Calculated properties

Crystal  System  Method  Remark  (+2/0) charge transition level below the conduction band minimum, between the most stable site of each charge state [eV]
O vacancy in a-InGaZnO₄ (quench rate 270 K/ps)  structure 1, 168 atoms per cell  HSE06  a learned potential made the glass; not checked against measurements; the RPA puts such levels lower in energy; corrected for the glass's own relaxation  -0.20